Boltzmann equation in r2SCAN run on EuB2S4 (P2_1/c) (remark: without scattering by spins) finished: ratio of the best direction's lattice thermal conductivity to the worst's at 300 K by the Boltzmann equation in r2SCAN = 2.01, lattice thermal conductivity in its worst direction at 300 K by the Boltzmann equation in r2SCAN = 1.46 W/(m K), mean lattice thermal conductivity in r2SCAN at 300 K = 2.1 W/(m K)
Boltzmann equation in r2SCAN run on Mn7(PO4)6 (P-1) (remark: without scattering by spins) finished: ratio of the best direction's lattice thermal conductivity to the worst's at 300 K by the Boltzmann equation in r2SCAN = 1.95, lattice thermal conductivity in r2SCAN at 300 K in the worst direction = 0.83 W/(m K), mean lattice thermal conductivity at 300 K by the Boltzmann equation in r2SCAN = 1.25 W/(m K)